DFT results

When indium monoxide (space group I4/mmm) is calculated with r2SCAN, the shear modulus is 27.4 GPa, the Young's modulus is 75.0 GPa, the Poisson ratio is 0.37, the density is 5.97 g/cm³, the hydrostatic bulk modulus is 96.3 GPa and the universal anisotropy index is 6.7. We ran r2SCAN on Ba$_{2}$Mg (space group I4/mmm) and found that its shear modulus is 8.2 GPa, its Young's modulus is 20.1 GPa, its Poisson ratio is 0.22, its density is 3.27 g/cm³, its hydrostatic bulk modulus is 12.0 GPa and its universal anisotropy index is 0.50. When Y$_{3}$PdIn$_{3}$Ge$_{2}$ (space group P$\bar{6}$2m) is calculated with r2SCAN, the shear modulus is 38.4 GPa, the Young's modulus is 99.5 GPa, the Poisson ratio is 0.30, the density is 7.16 g/cm³, the hydrostatic bulk modulus is 81.5 GPa and the universal anisotropy index is 1.0. We ran r2SCAN on Sc$_{8}$CTe$_{4}$S$_{3}$ (space group R$\bar{3}$m) and found that its shear modulus is 59.0 GPa, its Young's modulus is 144 GPa, its Poisson ratio is 0.22, its density is 4.92 g/cm³, its hydrostatic bulk modulus is 86.7 GPa and its universal anisotropy index is 0.19. We ran r2SCAN on HfNiRh$_{4}$Zn$_{2}$ (space group P4/mmm) and found that its shear modulus is 89.8 GPa, its Young's modulus is 235 GPa, its Poisson ratio is 0.31, its density is 11.6 g/cm³, its hydrostatic bulk modulus is 205 GPa and its universal anisotropy index is 0.38. We ran r2SCAN on Y$_{4}$PdAg (space group F$\bar{4}$3m) and found that its shear modulus is 25.6 GPa, its Young's modulus is 67.3 GPa, its Poisson ratio is 0.31, its density is 6.05 g/cm³, its hydrostatic bulk modulus is 60.4 GPa and its universal anisotropy index is 0.01. We ran r2SCAN on Ti2NbZnC (space group P4/mmm) and found that its shear modulus is 88.4 GPa, its Young's modulus is 226 GPa, its Poisson ratio is 0.28, its density is 6.01 g/cm³, its hydrostatic bulk modulus is 171 GPa and its universal anisotropy index is 0.68. When In2Sb (space group P-3m1) is calculated with r²SCAN+rVV10, the shear modulus is 16.9 GPa, the Young's modulus is 44.6 GPa, the Poisson ratio is 0.32, the density is 6.83 g/cm³, the hydrostatic bulk modulus is 41.8 GPa and the universal anisotropy index is 0.39.